Computed values

Task: estimate the rev-vdW-DF2 result for the band of the bend of OH bonded to two Zr (the 4th highest in wavenumber of 4 such; one mode per cell) at the reacting site after the step O-H* + MoO2Cl2 → O-MoO2Cl* + HCl on hydroxylated (001) surface of monoclinic ZrO₂ with 7.5 bridging OH groups per nm² (1.1 nm² supercell) (remark: not checked against measurements; the product may have lower forms; less sure, as it couples to atoms that were held).
Answer: infrared intensity (per cell, field normal to the surface) 0.8 km/mol